DFT results

| Compound | Space group | Functional | Calculated spin-orbit-corrected direct band-gap energy [eV] |
|---|---|---|---|
| LiZnSb | F-43m | r2SCAN | 1.02 |
| SrSn(PO4)2 | C2/m | r2SCAN | 4.79 |
| Bi3ScCr2O12 | C2/c | r2SCAN | 2.17 |
| rhombohedral CsBiSeS | R3m, no. 160 | r²SCAN+rVV10 | 1.30 |